Formula; Symmetry; System; Method; Remark; Result
PtPdGeSi; No. 11; (010) slab, d_slab = 7.2 Å; DFT-LDA; -; density of states within about 0.2 eV of the Fermi level 0.355 states/eV per atom
rutile VO2; -; -; DFT-LDA; -; "density of states within about 0.2 eV of the Fermi level 0.557 states/eV per atom; spin polarisation near the Fermi level 78.85 %; largest spin moment on one atom 0.976 μB"
CoNiRu; Imm2; -; DFT-LDA; -; "density of states within about 0.2 eV of the Fermi level 1.248 states/eV per atom; mean Fermi velocity 2.532 10⁵ m/s"
rocksalt TiC; No. 225; (001) slab, d_slab = 17.2 Å; DFT-LDA; -; density of states within about 0.2 eV of the Fermi level 0.142 states/eV per atom
InP; -; (110) film, about 10 Å thick, with Ga for the outermost In; WC; doubtful; density of states within about 0.2 eV of the Fermi level 0.525 states/eV per atom
ZrNiSi2; Pmn21; (100) surface, 7.7 Å film; GGA-PBEsol; -; density of states within about 0.2 eV of the Fermi level 0.359 states/eV per atom
PdNiGaAs (palladium nickel gallium arsenide); No. 31; (100) slab, d_slab = 7.0 Å; r²SCAN; -; density of states within about 0.2 eV of the Fermi level 0.481 states/eV per atom
NbTaC2 (niobium tantalum carbide); No. 123; (110) slab, d_slab = 11.2 Å; GGA-PBEsol; -; density of states within about 0.2 eV of the Fermi level 0.352 states/eV per atom
Zr3Si2 (zirconium silicide); No. 127; (100) slab, d_slab = 7.1 Å; DFT-LDA; -; density of states within about 0.2 eV of the Fermi level 1.131 states/eV per atom
ScBN2; No. 12; (001) slab, d_slab = 9.9 Å; GGA-PBE; -; density of states within about 0.2 eV of the Fermi level 0.130 states/eV per atom
PtTe2 (platinum telluride); No. 164; (11-20) slab, d_slab = 10.1 Å; GGA-PBEsol; -; density of states within about 0.2 eV of the Fermi level 0.469 states/eV per atom
W-Mo compound W2Mo; No. 12; (100) slab, d_slab = 19.1 Å; DFT-LDA; -; density of states within about 0.2 eV of the Fermi level 0.763 states/eV per atom
FeCoSeTe; No. 25; ultrathin sheet, 3L; DFT-LDA; doubtful; density of states within about 0.2 eV of the Fermi level 0.548 states/eV per atom
NiSi (nickel silicide); No. 59; (010) slab, d_slab = 9.8 Å; DFT-LDA; -; density of states within about 0.2 eV of the Fermi level 0.360 states/eV per atom
TiSiGe; No. 12; (100) slab, d_slab = 6.9 Å; GGA-PBEsol; -; density of states within about 0.2 eV of the Fermi level 0.516 states/eV per atom
CuSe2 (copper selenide); No. 205; (001) slab, d_slab = 9.0 Å; GGA-PBE; -; density of states within about 0.2 eV of the Fermi level 0.648 states/eV per atom